According to r²SCAN+rVV10, a W atom (in C5O5W; bonded to 5 C, and to 3 Ru of the surface) of reacted W(CO)6 (split into C5O5W (on Ru) and CO (on Ru)) on adsorbate-free Ru(0001) (coverage 0.99 per nm²) (remark: other products may be lower) has a shortest bond length W-C of 2.01 Å, a longest bond length W-C of 2.28 Å, a shortest bond length W-Ru (to the surface) of 2.64 Å, a longest bond length W-Ru (to the surface) of 3.07 Å and a height above the adsorbate-free surface's top heavy atom of 2.3 Å. According to r²SCAN+rVV10, a W atom (bonded to 6 C) of intact adsorbed W(CO)6 on bare NiAl(110) (coverage 1.08 per nm²) (remark: at best metastable, as a reacted form is lower) has a shortest bond length W-C of 2.01 Å, a longest bond length W-C of 2.20 Å and a height above the adsorbate-free surface's top heavy atom of 2.5 Å. According to r²SCAN+rVV10, a W atom (in C5O5W; bonded to 5 C, and to 3 W of the surface) of reacted W(CO)6 (split into C5O5W (on W) and CO (on W)) on adsorbate-free W(110) (coverage 0.88 per nm²) (remark: other products may be lower) has a shortest bond length W-C of 2.02 Å, a longest bond length W-C of 2.25 Å, a shortest bond length W-W (to the surface) of 2.74 Å, a longest bond length W-W (to the surface) of 3.34 Å and a height above the adsorbate-free surface's top heavy atom of 2.2 Å. At the r²SCAN+rVV10 level, a W atom (bonded to 6 C) of intact adsorbed W(CO)6 on pristine TiN(100) (coverage 0.86 per nm²) shows a shortest bond length W-C of 1.97 Å, a longest bond length W-C of 2.23 Å and a height above the adsorbate-free surface's top heavy atom of 3.5 Å. At the r²SCAN+rVV10 level, a W atom (in a molecule with no bond to the surface; bonded to 6 C) of intact adsorbed W(CO)6 on am-SiO2 with a surface OH concentration of 4.1 per nm² (coverage 0.69 per nm²) (remark: one small patch, and a learned potential made the glass; the surface is metastable, as it has a lower form) shows a shortest bond length W-C of 2.00 Å, a longest bond length W-C of 2.08 Å and a height above the adsorbate-free surface's top heavy atom of 0.7 Å.